Relaxed structures from a DFT study of the aqueous cleavage of the Si-O bond of Si(OSiH3)2(OH)-OSiH3 (a cluster model of SiO2) by NH2O⁻; 3 further explicit waters

They can include metastable forms and fragments. Learned potentials proposed many of the starting structures.

The reactants' complex (18 H, 1 N, 8 O and 4 Si atoms, charge -1, singlet), relaxed in B3LYP-D4 in a continuum of water:
31
pbc="F F F"
O -0.978 0.07 -0.818
Si 0.566 -0.115 -0.535
O 1.536 0.344 -1.774
Si 1.757 1.37 -3.038
O 0.979 -1.67 -0.211
Si 1.285 -2.765 0.971
O 1.054 0.768 0.783
Si 2.4 1.595 1.264
O -2.574 -1.779 0.126
N -2.445 -1.733 1.546
O -1.076 0.406 2.73
O -1.844 0.572 -3.283
O -2.289 1.98 0.569
H -1.959 -1.062 -0.22
H 1.498 0.659 -4.313
H 0.848 2.537 -2.928
H 3.163 1.839 -3.016
H 0.081 -3.596 1.214
H 2.398 -3.639 0.529
H 1.665 -2.076 2.229
H 2.688 2.697 0.314
H 3.57 0.685 1.324
H 2.123 2.147 2.609
H -2.079 -2.648 1.83
H -3.402 -1.692 1.911
H -1.533 -0.368 2.298
H -0.283 0.55 2.18
H -1.512 0.397 -2.358
H -1.778 1.532 -3.391
H -2.045 1.671 1.462
H -1.815 1.324 -0.007

The products' complex (18 H, 1 N, 8 O and 4 Si atoms, charge -1, singlet), relaxed in B3LYP-D4 in a continuum of water:
31
pbc="F F F"
O 0.292 0.547 0.668
Si 0.899 -0.558 -0.295
O 1.03 -2.03 0.406
Si 0.962 -2.895 1.801
O 0.049 -0.754 -1.677
Si -1.368 -0.672 -2.498
O -1.466 -0.322 2.338
Si -2.762 -0.974 1.564
O 2.481 -0.254 -0.748
N 2.679 0.986 -1.453
O 1.964 2.32 1.779
O 0.542 2.642 -2.423
O -1.218 2.539 -0.212
H -0.747 0.059 1.729
H -0.402 -3.446 1.989
H 1.319 -2.047 2.963
H 1.928 -4.014 1.694
H -1.967 -2.026 -2.585
H -1.094 -0.173 -3.866
H -2.324 0.237 -1.822
H -3.686 0.07 1.045
H -2.331 -1.811 0.412
H -3.494 -1.82 2.537
H 3.26 1.555 -0.828
H 3.28 0.736 -2.243
H 2.435 1.847 2.48
H 1.356 1.639 1.38
H 1.248 2.039 -2.083
H -0.121 2.665 -1.699
H -2.064 2.151 -0.481
H -0.681 1.766 0.128

An intermediate (18 H, 1 N, 8 O and 4 Si atoms, charge -1, singlet), relaxed in B3LYP-D4 in a continuum of water:
31
pbc="F F F"
O 0.131 1.191 -0.225
Si -0.251 -0.303 0.23
O -1.786 -0.599 0.862
Si -2.3 -0.739 2.415
O 0.694 -1.612 -0.232
Si 1.966 -2.332 0.511
O 0.477 -0.271 1.842
Si 1.25 0.958 2.578
O -1.114 -0.725 -1.511
N -2.305 -0.035 -1.718
O 0.817 -0.177 -3.41
O -1.166 2.481 -2
O 2.362 1.334 -1.571
H -2.831 -0.471 -2.487
H -2.044 0.483 3.218
H -1.7 -1.909 3.103
H -3.77 -0.944 2.352
H 1.573 -3.05 1.749
H 3.057 -1.377 0.829
H 2.502 -3.334 -0.447
H 2.482 1.385 1.862
H 0.393 2.16 2.772
H 1.663 0.488 3.929
H -2.106 0.972 -1.952
H -2.873 -0.083 -0.855
H 0.095 -0.382 -2.77
H 1.457 0.333 -2.869
H -0.637 2.472 -2.811
H -0.592 1.995 -1.295
H 1.53 1.281 -0.994
H 3.027 0.808 -1.102

An intermediate (18 H, 1 N, 8 O and 4 Si atoms, charge -1, singlet), relaxed in B3LYP-D4 in a continuum of water:
31
pbc="F F F"
O -1.588 -0.785 1.318
Si -0.068 -0.137 0.684
O -0.708 0.096 -0.975
Si -0.982 -1.065 -2.089
O 1.526 0.502 0.203
Si 1.959 1.353 -1.113
O 0.436 -1.788 0.268
Si 1.93 -2.378 0.022
O 0.697 -0.426 2.404
N 1.576 0.577 2.777
O -2.338 2.212 -1.307
O -0.54 1.477 1.18
O -3.83 0.5 0.464
H -1.653 -1.732 1.142
H -1.871 -2.153 -1.601
H 0.246 -1.686 -2.646
H -1.684 -0.407 -3.228
H 1.886 0.577 -2.379
H 3.38 1.761 -0.934
H 1.162 2.595 -1.299
H 1.81 -3.856 -0.131
H 2.862 -2.131 1.156
H 2.591 -1.875 -1.212
H 2.098 0.869 1.923
H 2.224 0.23 3.497
H -1.671 1.482 -1.195
H -2.61 2.163 -2.235
H 1.074 1.401 3.142
H -1.423 1.48 1.569
H -3.465 1.145 -0.175
H -3.028 0 0.77

An intermediate (18 H, 1 N, 8 O and 4 Si atoms, charge -1, singlet), relaxed in B3LYP-D4 in a continuum of water:
31
pbc="F F F"
O 0.699 1.908 -0.552
Si -0.099 0.429 -0.573
O -0.07 -0.61 -1.894
Si -1.109 -0.775 -3.157
O -0.933 -0.15 0.782
Si -2.558 -0.107 1.08
O -1.552 1.212 -1.166
Si -2.012 2.719 -1.567
O 1.42 -0.305 0.043
N 1.442 -1.711 0.252
O 0.488 -0.1 3.251
O 3.796 -2.262 1.566
O 3.023 0.459 2.075
H 1.624 1.866 -0.272
H -1.196 0.453 -3.987
H -2.471 -1.171 -2.725
H -0.561 -1.863 -4.008
H -3.068 1.271 1.279
H -2.747 -0.851 2.352
H -3.344 -0.786 0.024
H -1.938 3.663 -0.419
H -3.427 2.664 -2.02
H -1.2 3.285 -2.677
H 1.262 -2.145 -0.66
H 0.626 -1.939 0.833
H 0.023 -0.143 2.39
H 1.412 0.109 2.999
H 2.928 -2.141 1.068
H 3.593 -2.896 2.27
H 3.504 -0.391 2.133
H 2.446 0.309 1.282

An intermediate (18 H, 1 N, 8 O and 4 Si atoms, charge -1, singlet), relaxed in B3LYP-D4 in a continuum of water:
31
pbc="F F F"
O -0.336 1.952 -0.694
Si -0.227 0.506 0.166
O -1.157 -0.277 -1.169
Si -1.923 0.398 -2.449
O 0.637 1.34 1.478
Si 0.427 1.161 3.088
O -1.414 0.039 1.266
Si -2.805 -0.822 1.15
O -0.71 -2.871 -1.695
N 0.711 -2.721 -1.698
O 2.884 2.705 0.663
O 3.63 0.235 -0.492
O 1.071 -0.53 -0.055
H 0.053 2.7 -0.22
H -0.984 0.976 -3.446
H -2.677 -0.691 -3.127
H -2.903 1.444 -2.06
H 1.543 1.885 3.757
H -0.841 1.754 3.588
H 0.488 -0.257 3.532
H -3.789 -0.189 0.237
H -2.57 -2.219 0.712
H -3.397 -0.857 2.512
H 1.079 -3.559 -1.238
H 1.012 -2.775 -2.677
H 0.963 -1.265 -0.72
H 3.311 1.943 0.217
H 4.19 -0.28 0.108
H 2.702 -0.061 -0.295
H 2.051 2.299 1.002
H -1.019 -1.965 -1.44
